Calculated properties

* dried amorphous SiO2, with strained, exposed Si and 1.4 free OH per nm², C atom (in C6H10; bonded to 2 C, and to O of the surface) of reacted 3-hexyne (inserted into a surface Si-O bond), coverage 0.69 per nm²: r2SCAN on r2SCAN+rVV10 geometries (remark: one small patch, and a learned potential made the glass; the surface is metastable, as it has a lower form; other products may be lower) ground-state Bader charge of C 0.39 e, Bader atomic charge q(C) in the core-hole final state, hole charge counted -0.59 e, Bader electrons gained by the adsorbate upon core-hole creation (overestimates the charge transfer) 0.63